Calculated properties

crystal & symmetry & theory & ordinary refractive index at 589 nm & refractive index nc at 589 nm \\
\hline
rhombohedral RbBiZn2Br8 & R-3 & r²SCAN+rVV10 shifted to the HSE06 gap & 2.11 & 2.13 \\
rhombohedral Ba2Ti7O16 & R-3 & r²SCAN shifted to the HSE06 gap & 2.44 & 2.57 \\